Simulation summary

* beta-lead monoxide, +1.6% axial strain in the [001] direction: rev-vdW-DF2 mean electron mass 0.32 electron masses